Simulation summary

YAlSi (I41md), (110) surface, 7.2 Å film / HSEsol / work function 3.9 eV
VTa2NbC4 (R3m), (11-20) surface, 6.2 Å film / r2SCAN / density of electronic states g(E) within roughly 0.2 eV on either side of the Fermi level 0.465 states/eV per atom
ScZrTaO6 (P42nm), (100) surface, 7.2 Å film / r2SCAN / IP 7.9 eV
Cu₂HfS₃(110) surface (C2/m, #12), 7.2 Å thin film / r2SCAN / EA 4.2 eV
S₇Se₄Sn₂TeW₄ (P1, #1) / rev-vdW-DF2 / cell volume per atom 22 Å3/atom
Ag₅Sn(100) surface (Cmmm, #65), 8.4 Å thin film / WC / E_surf 1.1 J/m^2
Co₃Ga (Fm3̄m, #225), palladium at the cobalt position (next to 8 Co), substituted fraction x = 1/24 / r2SCAN / lattice parameter a 5.701 angstrom / mean dopant–neighbour distance over the 8 closest atoms 2.550 angstrom / ΔV_atom/V_atom 1.665 %
ZnIn2SnSb4 (I-42m), (100) surface, 6.4 Å film / HSE06 / calculated band gap Eg 0.6 eV
Ni₂Ti₁₃(110) surface (P1̄, #2), 8.3 Å thin film / HISS / density of electronic states g(E) within roughly 0.2 eV on either side of the Fermi level 0.579 states/eV per atom
Mo₃Nb₄W₂(112̄0) surface (P3̄m1, #164), 4.5 Å thin film / HISS / work function 4.5 eV
Ti2PdSi2 (C2/m), Sn substituting for Si (next to 3 Pd, 1 Si and 5 Ti), 1 in 12 / HSE06 / density of electronic states g(E) within roughly 0.4 eV on either side of the Fermi level 0.404 states/eV per atom
Mg₂O₄Si (Fddd, #70) / optB88-vdW / calculated band gap Eg 4.4 eV [experiment: Mg2O4Si (forsterite, Pnma): band gap 8.7 eV (300 K, normal-incidence specular reflectance)]
CoCu₂Sc₃ (Cmmm, #65), neutral vacant scandium site (8-fold site), 24-atom supercell, referenced to the pure elements / r2SCAN / formation energy E_f 2.5 eV
Y2Se3 (R-3c), (10-11) surface, 8.8 Å film / PET-OMat-S (machine-learned potential) / E_surf 0.2 J/m^2
HfNb2Te6 (C2/m), sheet, 1 layer / r²SCAN+rVV10 / E_f -0.6 eV per atom
C₂Ca₂CoN₂ (C2/c, #15) / LDA / density of electronic states g(E) within roughly 0.4 eV on either side of the Fermi level 0.297 states/eV per atom